DFT results

A15 V3Sn (Pm-3n)
functional: RPBE
spin moment of vanadium: 0.00 μ_B

rhombohedral B4C (R-3m)
functional: PBE
bulk modulus K: 226 GPa
experiment: bulk modulus = 254 GPa (rhombohedral, 298 K)

La2S3 (Pnma)
functional: HSE06+D3
calculated direct band gap: 1.61 eV
experiment: La2S3 (γ, Th3P4-defect structure, I-43d): optical gap = 2.9 eV

Tl3VS4 (I-43m)
functional: HSEsol
calculated direct band gap: 2.78 eV
experiment: optical gap = 1.8 eV (optical transmittance edge)